Simulation summary

## wet-etch step in which F⁻(aq) cleaves the B-O bond of B(OH)₂-OSi(OH)₃ (model cluster for borosilicate glass), microsolvated by 4 extra waters, 1 mol/L etchant, associative route
ωB97M-V/C-PCM//B3LYP-D4 results
remark: this method missed its lab check
Gibbs energy barrier at 25 °C (largest rise from the reactants or any minimum reached first): 62.0 kJ/mol
log10 of the Eyring rate per bond in s⁻¹ (25 °C, 1 mol/L of etchant): 1.9

## HF₂⁻-induced splitting of SiH₂(GeH₃)-GeH₃ (SiGe model cluster) at its Si–Ge bond under aqueous conditions, microsolvated by 2 extra waters, 1 mol/L etchant, associative route
r²SCAN-D4/SMD//B3LYP-D4 results
remark: this method missed its lab check; ωB97M-V's barriers for Ge and SiGe are far above those from measured etch rates
Gibbs energy barrier at 25 °C (largest rise from the reactants or any minimum reached first): 81.6 kJ/mol
log10 of the Eyring rate per bond in s⁻¹ (25 °C, 1 mol/L of etchant): -1.5

## the aqueous cleavage of the Si-N bond of Si(NHSiH3)2F-NHSiH3 (a cluster model of silicon nitride) by HCl, 3 further explicit waters, etchant at 1 mol/L, its parts already together, associative path
LC-ωPBE-D3(BJ)/SMD//B3LYP-D4 results
remark: this method missed its lab check; ωB97M-V's Si-N barriers are far below those from measured etch rates
Gibbs energy barrier at 25 °C (largest rise from the reactants or any minimum reached first): 53.6 kJ/mol
log10 of the Eyring rate per bond in s⁻¹ (25 °C, 1 mol/L of preassociated etchant): 3.4

## acid attack by aqueous H₃O⁺ on the silicon nitride model cluster Si(OH)₃-NHSiH₃ with hydrolysis of its Si–N bond, microsolvated by 6 extra waters, 1 mol/L etchant, associative route
LC-ωPBE-D3(BJ)/SMD//B3LYP-D4 results
remark: this method missed its lab check; ωB97M-V's Si-N barriers are far below those from measured etch rates
Gibbs energy barrier at 25 °C (largest rise from the reactants or any minimum reached first): 41.2 kJ/mol
log10 of the Eyring rate per bond in s⁻¹ (25 °C, 1 mol/L of etchant): 5.6

## Si-N bond-breaking reaction in wet etching of silicon nitride by aqueous H₃PO₄ plus H₃O⁺ (cluster model Si(NH₂)F₂-N(SiH₃)₂), extra explicit H2O: 3, etchant: 1 mol/L, preassociated, mechanism: associative, path: alternative to lowest found
ωB97M-V/C-PCM//B3LYP-D4 results
remark: this method missed its lab check; rough, as a constrained structure stands in for a saddle; ωB97M-V's Si-N barriers are far below those from measured etch rates
Gibbs energy barrier at 25 °C (largest rise from the reactants or any minimum reached first): 48.7 kJ/mol

## aqueous cleavage of the Si-P bond in SiF₃-PH₂ (cluster model of phosphorus-doped silicon) by HF₂⁻, 1 M etchant, 3 more waters treated explicitly, associative channel, distinct from the lowest-lying path found
DLPNO-CCSD(T)/CBS//B3LYP-D4 plus ωB97M-V/SMD solvation results
remark: this method missed its lab check; rough, as a constrained structure stands in for a saddle
Gibbs energy barrier at 25 °C (largest rise from the reactants or any minimum reached first): 61.5 kJ/mol

## the aqueous cleavage of the Mo-O bond of MoO2(OH)-OMoO2OH (a cluster model of MoO3) by F⁻, 6 further explicit waters, etchant at 1 mol/L, a path on which the metal first binds the new group
r²SCAN-D4/SMD//B3LYP-D4 results
remark: this method missed its lab check; rough, as its top isn't a saddle; the metal has fewer neighbors than in many solids, so may react far more easily than its film; the metal may hold too few waters; ωB97M-V's barriers on metals are below measured ones; forms with a further bridge, which can be much lower, were left out
Gibbs energy barrier at 25 °C (largest rise from the reactants or any minimum reached first): 30.7 kJ/mol
log10 of the Eyring rate per bond in s⁻¹ (25 °C, 1 mol/L of etchant): 7.4

## H₂O₂-mediated cleavage of the Si-N bond of the silicon nitride cluster model SiF₃-N(SiH₃)₂ in water, the O-O bond of H₂O₂ staying intact, explicit solvation by 3 further H2O, 1 mol/L etchant, second pathway other than the lowest identified, proceeding associatively
ωB97M-V/SMD//B3LYP-D4 results
remark: this method missed its lab check; ωB97M-V's Si-N barriers are far below those from measured etch rates
Gibbs energy barrier at 25 °C (largest rise from the reactants or any minimum reached first): 55.0 kJ/mol